DFT-r2SCAN predicts that orthorhombic Pd<sub>8</sub>PtSb<sub>2</sub> (Immm) has a mean Bader basin volume (Pd) of 16.2 Å³, a mean Bader basin volume (Pt) of 17.7 Å³ and a mean Bader basin volume (Sb) of 16.8 Å³.
r2SCAN+U predicts that Li2MgFeF6 (P1) has a field gradient Vzz (Mg) of 0.36 ×10²¹ V/m², a field gradient's asymmetry (Mg) of 0.35, a quadrupole coupling size (Mg) of 1.75 MHz, a highest NQR line (Mg) of 0.515 MHz, a field gradient Vzz (Fe) of 18.8 ×10²¹ V/m² and a field gradient's asymmetry (Fe) of 0.01.
r2SCAN+SOC gives trigonal Ra<sub>3</sub>MgTaNbO<sub>9</sub> (P3m1) a valence spin splitting of 0.00 meV, a conduction split off energy of 0.13 eV and a conduction spin splitting of 1 meV.
r2SCAN+rVV10 predicts that monoclinic ZrTeSe<sub>2</sub> (P2<sub>1</sub>/m) has a plasma frequency of 0.57 eV, a rms Fermi velocity of 2.72 ×10⁵ m/s, a resistivity times mean free path of 479 ×10⁻¹⁶ Ω m², a lowest plasma frequency of 0.26 eV, a highest plasma frequency of 0.78 eV and a resistivity times mean free path along best axis of 325 ×10⁻¹⁶ Ω m².
DFT-r2SCAN gives orthorhombic Y<sub>3</sub>Ir<sub>2</sub>Si<sub>3</sub> (Cmcm) a mean interband ε2 from 800 to 2500 nm of 22.
DFT-r2SCAN gives tetragonal MgNb<sub>4</sub>Rh<sub>5</sub> (P4/mmm) an absorption of a small sphere in water (400 to 700 nm) of 12 μm²/μm³ and an absorption of a small sphere in water (700 to 1350 nm) of 4.9 μm²/μm³.
r2SCAN shifted to the HSE06 gap predicts that monoclinic SrLaZnRuO<sub>6</sub> (Pc) has an onset of direct absorption at 1 per μm of 2.82 eV, a computed onset above band gap of 0.06 eV, an onset of direct absorption at 10 per μm of 2.97 eV, a direct absorption at 589 nm of 0.00 per μm and an efficiency of an ideal solar cell 0.5 μm thick by direct absorption of 6.7 %.
DFT-r2SCAN gives Nb8Ir (Fmmm) a resistivity times mean free path along worst axis of 9.17 ×10⁻¹⁶ Ω m².